HfZrNi2Au2Al2 [P3m1], 3/3 SL by PET-OMat-S (machine-learned potential) → ΔE_f -0.60 eV atom⁻¹
chalcopyrite ZnSnSb2 by SevenNet-0 (machine-learned potential) → ΔE_f -0.07 eV atom⁻¹
AuAlSn [P42/mmc], 1/1 SL by r2SCAN meta-GGA → ΔE_f -0.16 eV atom⁻¹
VZnGa2 [I-4m2] by MS-PBEl (remark: doubtful: it includes the strain energy of another functional's geometry) → ΔE_f -0.18 eV atom⁻¹
Sc2HfTl [P4/mmm] by GGA-PBEsol → ΔE_f -0.19 eV atom⁻¹
TiNbCoNiCu2 [P3m1], 1/1 SL by rev-vdW-DF2 (remark: doubtful: it includes the strain energy of another functional's geometry) → ΔE_f -0.09 eV atom⁻¹
Ba2PtCu [R3m] by rVV10 (remark: doubtful: it includes the strain energy of another functional's geometry) → ΔE_f -0.48 eV atom⁻¹
FeCo2Pt2Pd3 [I4mm], 1/1 SL by MACE-MPA-0 (machine-learned potential) → ΔE_f -0.04 eV atom⁻¹